When an O vacancy with 2 H added, near the interface between amorphous SiO2 and the amorphous InGaZnO4 beneath it (model 2) (1.2 Å deep in a-InGaZnO4, measured from interface 1) is calculated with hybrid DFT (HSE06) (remark: one site in one model; one charge is only metastable; the passivant doesn't stay bonded at the defect; the defect moves or rebonds away from this site; includes a wider rearrangement of the stack; an unsure charge correction; this method missed its lab check), the Fermi level above the amorphous InGaZnO4 VBM at which charge states +4 and +3 have equal formation energy is 6.54 eV and the Fermi level above the amorphous InGaZnO4 VBM at which charge states +4 and +2 have equal formation energy is 3.88 eV.

When N on O's site with added H near the interface of amorphous Al2O3 on amorphous InGaZnO4 (0.6 Å into the amorphous InGaZnO4 from interface 2) is calculated with TASK (remark: one site in one model; a metastable level in HSE06; the glass itself may hold the carrier; the passivant doesn't stay bonded at the defect; includes a wider rearrangement of the stack; an unsure charge correction; the same calculation in HSE06 missed its lab check), the Fermi level above the amorphous InGaZnO4 VBM at which charge states +5 and +4 have equal formation energy is 0.47 eV and the Fermi level above the amorphous InGaZnO4 VBM at which charge states +4 and +3 have equal formation energy is 1.63 eV.

When O_i near the a-HfO2/a-InGaZnO4 interface (3.2 Å into the amorphous HfO2 from interface 2, bonded to 1 Hf + 1 O at charge +2, bonded to 1 Ga + 2 In + 1 Zn at charge -2) is calculated with TASK (remark: one site in one model; one charge is only metastable; the glass itself may hold the carrier; the defect moves or rebonds away from this site; its depth differs with its charge; the same calculation in HSE06 missed its lab check), the Fermi level above the amorphous InGaZnO4 VBM at which charge states +1 and 0 have equal formation energy is -0.28 eV.